Simulation summary

dissociation of adsorbed Mo(PF₃) into adsorbed Mo and adsorbed PF₃ on Mo/N-terminated β-Mo₂N(001) / optB88-vdW//rev-vdW-DF2 (remark: this method puts whole depositions too far uphill) / reaction energy (each species adsorbed separately) 0.27 eV
one F atom replacing one O atom in amorphous In-Ga oxide (In:Ga atomic ratio 1:1), former O site (originally 3 × Ga at 1.89/1.92/2.20 Å, 1 × In at 2.16 Å) / DD-PBE0 (remark: a learned potential made the glass; not checked against measurements; one site in one model) / Fermi level, counted upwards from the conduction band minimum, at which the ion takes two electrons and parts into a neutral O vacancy and a distant ion (charge +1) 0.15 eV
water attack on cluster-modeled SiGe (GeH₂(SiH₃)-OH) with Ge-O bond rupture in aqueous solution, associative route in pure H₂O, 3 explicit waters in addition to the reactants / B3LYP-D4/C-PCM (remark: this method missed its lab check) / Gibbs energy rise at 25 °C (between the two points that set ωB97M-V's barrier) 94.0 kJ/mol
aqueous conversion of [CrO2(C2O4)(H2O)] (distorted trigonal bipyramidal, singlet, ligand bound by 2 carboxyl O) to [CrO2(C2HO4)(OH)(H2O)] (octahedral, singlet, ligand bound by 2 carboxyl O, protonated at carboxyl O), balanced by liquid water; ligand, in any protonation state: oxalate / ωB97M-V/SMD//B3LYP-D4 with no outer waters (remark: not checked against measurements) / standard Gibbs energy change at 25 °C 19.1 kJ/mol
the gas-phase dissociation Co(CO)2(NO)(NMe3)⁺ → Co(CO)(NO)(NMe3)⁺ + CO / ωB97M-V//ωB97X-D3(BJ) (remark: not checked against measurements; far from the other functionals; spin-contaminated) / dissociation energy at 0 K 0.84 eV
hafnium(IV) carbide (space group Fm-3m), (100) cleavage, interlayer spacing 2.32 Å at the cut, mixed Hf/C termination on both faces / DFT (r2SCAN) / traction (at a rigid opening of 1.4 Å) 12.5 GPa / traction (at a rigid opening of 1.9 Å) 6.01 GPa / traction (at a rigid opening of 2.6 Å) 2.15 GPa / traction (at a rigid opening of 3.6 Å) 0.51 GPa
4H-carborundum, nitrogen-nitrogen pair (N_C–Nᵢ), h configuration on the C sublattice, M(q = +1) = 1 μ_B, M(q = 0) = 0 μ_B, with the q = +1 state metastable / HISS (remark: such values missed their lab check) / vertical emission energy if radiative (electron capture at charge +1) 2.62 eV / vertical photoionization energy (hole release from charge +1) 1.06 eV
HCOOH adsorbed on Ru(10-15) precovered with 1.8 PhEt per nm², 1.69 nm² cell, PhEt: ethylbenzene / r2SCAN+rVV10//rev-vdW-DF2 (remark: the same calculation in rev-vdW-DF2 missed its lab check on clean surfaces; an adsorbed state may be short-lived; the clean surface's cell may differ in width) / change in adsorption energy from the clean surface (positive if weaker) 0.12 eV
fluorinated anatase TiO₂(101) at 10.3 F/nm², reaction Ti* + 4 F* + 2 H(Me2amd)(g) → Ti vacancy + TiF2(Me2amd)2(g) + 2 HF(g) (Me2amd = N,N'-dimethylacetamidinate) at a top Ti atom (originally bonded to 4 O and 2 F), lateral cell area of 1.16 nm² / r2SCAN+rVV10 (remark: this method missed its lab check on which materials etch) / overall reaction energy per atom removed 4.57 eV
elemental rhodium (space group Fm-3m), under (110)[1-10] shear, all other stress components relaxed / DFT (r2SCAN) (remark: run without spin, though a magnetic state lies lower at the highest stress) / true shear stress (at 1.4% shear strain) 1.78 GPa / true shear stress (at 3.5% shear strain) 4.39 GPa / true shear stress (at 7% shear strain) 8.49 GPa / true shear stress (at 10.5% shear strain) 12.2 GPa / true shear stress (at 14% shear strain) 15.4 GPa
w-aluminium nitride, calcium-vacancy pair (Ca_Al–v_N), global-minimum configuration found for each charge state / DD-r2SCAN (remark: not checked against measurements) / transition level above valence band (+1/0) 2.32 eV / pressure coefficient of the transition level's height above the valence band (+1/0) -14 meV/GPa / pressure coefficient of the transition level's depth below the conduction band (+1/0) 58 meV/GPa
a shorted capacitor of wurtzite GaN (0001) between SrO-ended SrVO3(001) electrodes, 8 cation planes thick, cubic perovskite SrVO3 strained to fit the film, abrupt single-domain model, at the interface that the polarization points away from / r2SCAN+rVV10 (remark: not checked against measurements; an electrode reconstructed) / distance from the film's outermost cations to the electrode's first plane 2.97 Å / buckling of the electrode's first plane 0.57 Å / Bader charge of the nearer half of the electrode 3.62 e/nm² / mean Bader charge of the film's outermost N -1.61 e / greatest height of the film's N beyond its outermost cations 0.70 Å